Computed values

## (001) Be1 P2 surface in P4<sub>1</sub>2<sub>1</sub>2, 17.0 Å thick film
HSE06 hybrid DFT results
electron affinity (EA): 3.82 eV